First-principles data

At the RPBE//rev-vdW-DF2 level, the Langmuir–Hinshelwood step CH* + O* → C* + OH* on Ni(111) (remark: not checked against measurements) shows an energy change of the surface reaction, each species adsorbed on its own of 0.76 eV.
At the DFT-HSE06 level, Co at the Ga position in IGZO (InGaZnO₄) (space group P2/m) (Ga and Zn ordered in rows, charge +1, spin 3/2, about Cs symmetry, nucleus: O with 1 Co at 1.84 Å, 1 Ga at 1.93 Å and 1 Zn at 2.04 Å, 1.84 Å from the atom with the most spin, mean of 2 alike) (remark: the ground state is unsure) shows a principal component of A(¹⁷O) with the smallest absolute value of -13.8 MHz, a ¹⁷O A-tensor eigenvalue of intermediate magnitude of -17.2 MHz, a principal component of A(¹⁷O) with the largest absolute value of -25.8 MHz and a core-polarisation term of the isotropic ¹⁷O HFCC of 9.19 MHz.
According to ωB97M-V//ωB97X-D3(BJ), the gas-phase ion-pair formation e⁻ + ZnEt(NH2) → Zn(NH2)⁻ + C2H5⁺ + e⁻ (remark: not checked against measurements) has a thermochemical threshold at 0 K of 9.78 eV.
According to DD-r2SCAN, Li at the Zr position in monoclinic zirconia (net spin 1 μB at charge 0 and 0 μB at charge -1) (remark: such values missed their lab check) has a full width at half maximum of the emission band at 0 K for electron capture at charge 0 of 0.61 eV.